zirconium germanate (ZrGeO4) [I4_1/amd], temperature: 600 / Boltzmann equation in r2SCAN / lattice thermal conductivity (κ_xx + κ_yy + κ_zz)/3 at 600 K in r2SCAN: 6.9 W/m·K
CeO4Th [P4/mmm], temperature: 600 / Boltzmann equation in r2SCAN / lattice thermal conductivity (κ_xx + κ_yy + κ_zz)/3 at 600 K in r2SCAN: 5.1 W/m·K / smallest eigenvalue of the κ_L tensor at 600 K (r2SCAN-BTE): 4.56 W/m·K / r2SCAN Boltzmann-transport lattice thermal conductivity anisotropy (highest/lowest direction) at 600 K: 1.19 / mean relative spectral width of the phonon modes at 600 K from Boltzmann transport theory at the r²SCAN level: 5.3 % / off-diagonal fraction κ_OD/κ_L at 600 K (BTE, r2SCAN): 10 %
rhombohedral lanthanum aluminate / Boltzmann equation in r2SCAN / lattice thermal conductivity (κ_xx + κ_yy + κ_zz)/3 at 600 K in r2SCAN: 5.5 W/m·K
MgBe2V2O8 [P-3], temperature: 600 / Boltzmann equation in r2SCAN / lattice thermal conductivity (κ_xx + κ_yy + κ_zz)/3 at 600 K in r2SCAN: 6.2 W/m·K / smallest eigenvalue of the κ_L tensor at 600 K (r2SCAN-BTE): 5.14 W/m·K / r2SCAN Boltzmann-transport lattice thermal conductivity anisotropy (highest/lowest direction) at 600 K: 1.31 / mean relative spectral width of the phonon modes at 600 K from Boltzmann transport theory at the r²SCAN level: 2.8 % / off-diagonal fraction κ_OD/κ_L at 600 K (BTE, r2SCAN): 9 %